Calculated properties

Q: What does r²SCAN ΔSCF on r²SCAN+rVV10 geometries give for a surface Zr atom (bonded to 6 O, and to Cl of the adsorbate; 1.4 Å below the adsorbate-free surface's top heavy atom) beside intact adsorbed SiH2Cl2 on bare, unpassivated (-111) surface of the monoclinic polymorph of ZrO2 (0.75 nm⁻² coverage) (remark: its lab check passed, but had no case like this; at best metastable, as a reacted form is lower; less sure for a transition metal in a compound)?
A: The XPS chemical shift of Zr 3d5/2 from the substrate component is 0.10 eV, the initial-state contribution to the substrate-referenced zirconium 3d5/2 binding-energy shift is 0.08 eV and the Zr 3d5/2 core-level shift from the substrate line (final-state part only) is 0.02 eV.